Simulation summary

cesium mercury fluoride CsHgF₃ in P4/mmm by HSE06 hybrid DFT -> theoretical bandgap energy 3.9 eV
lithium thallium niobium oxide Li₆TlNbO₆ in R3̄m by r2SCAN meta-GGA -> magnetic moment per atom 0.0 μ_B/atom
matlockite-type barium fluoroiodide by optB86b-vdW -> theoretical minimum direct energy gap 3.91 eV
chromium(II) chloride in Pnnm by r2SCAN+U -> magnetic moment per atom 0.0 μ_B/atom
sodium nickel rhodium oxide Na₂NiRhO₆ in R3 by r2SCAN+U -> mass density 4.40 g/cm³, signed distance to the hull of all other phases (positive above) 94 meV/atom
molybdenum manganese boride Mo₂MnB₂ in P4/mbm by r2SCAN meta-GGA -> mass density 8.36 g/cm³, signed distance to the hull of all other phases (positive above) -64 meV/atom, cohesive energy Ec 5.87 eV/atom, total DOS at the Fermi energy 0.33 per eV per atom
cobalt palladium sulfide CoPd₂S₄ in Fd3̄m by r2SCAN meta-GGA -> magnetic moment per atom 0.1 μ_B/atom
LaCoO3 in R-3c by r2SCAN+U -> mass density 7.32 g/cm³, signed distance to the hull of all other phases (positive above) -28 meV/atom [expt.: density = 7280 kg/m³, or 7.28 g/cm³ (298 K, theoretical density from lattice constants)]
cerium titanium sulfide CeTiS₂ in P3̄m1 by GGA-PBE -> B0 89 GPa
europium cobalt germanide EuCoGe₃ in I4mm by GGA-PBE -> formation energy -0.5 eV/atom
Ba2AlSbO6 in Fm-3m by GGA-PBE -> mass density 6.62 g/cm³, cohesive energy Ec 5.27 eV/atom
cerium tungsten iron boride CeWFeB₆ in Imm2, no spin by r2SCAN meta-GGA -> G 188 GPa, Young's modulus (Y) 452 GPa
MnNi3Be2 in Cmmm by r2SCAN meta-GGA -> formation energy -0.3 eV/atom
cerium disilicide in I4₁/amd by r2SCAN meta-GGA -> mean atomic volume 20 A^3/atom
Ba4Ta2O9 in P321 by HSE06 hybrid DFT -> theoretical minimum direct energy gap 5.10 eV
KCaLaH6 in P-6 by HSE06 hybrid DFT -> theoretical bandgap energy 4.1 eV
BeHPO₄·2H₂O in P1 by r2SCAN+rVV10 -> mean atomic volume 8 A^3/atom
rubidium gold telluride RbAuTe in P6₃/mmc by HSEsol -> formation energy -0.7 eV/atom
thallium tantalum sulfide Tl₃TaS₄ in I4̄3m by r2SCAN meta-GGA -> B0 24 GPa
calcium rhodium arsenide CaRh₆As₄ in R3̄m by r2SCAN meta-GGA -> magnetic moment per atom 0.0 μ_B/atom
BiPd2O4 in P42/mmc by GGA-PBE -> magnetic moment per atom 0.0 μ_B/atom
barium strontium hafnium oxide BaSrHf₂O₆ in I4̄2m by HSE06 hybrid DFT -> formation energy -3.4 eV/atom
rubidium gold arsenide Rb₂AuAs in Cmcm by r2SCAN with spin-orbit coupling -> spin splitting at the top of the valence band with the r2SCAN meta-GGA 0.000 meV, r2SCAN Rashba coefficient αR at the valence band maximum 0.00 eV Å, CBM spin splitting (r2SCAN) 0.000 meV, r²SCAN conduction-band-edge Rashba constant 0.00 eV Å, valley splitting at the valence band maximum (r2SCAN) 0.000 meV
vanadium monoxide in Pmmn by r2SCAN+U -> mass density 5.55 g/cm³, signed distance to the hull of all other phases (positive above) -13 meV/atom [expt.: VO (Fm-3m): density = 5.758 g/cm³]